DFT results

r2SCAN gives Cd$_{2}$Hg$_{2}$STe$_{3}$ (space group #156) ((0001) in-plane biaxial strain of +0.5%) an a-axis length of 4.554 Å, a c of 14.76 Å, a D$_{calc}$ of 6.520 g cm⁻³, a mean nearest-neighbor separation of 2.737 Å, a min. Hg–1NN distance of 2.706 Å and a distance from mercury to the furthest atom in its first coordination sphere of 2.852 Å.
r2SCAN predicts that Zr$_{4}$N (space group #221) has an a-axis length of 4.563 Å, a D$_{calc}$ of 6.621 g cm⁻³ and a mean nearest-neighbor separation of 2.471 Å.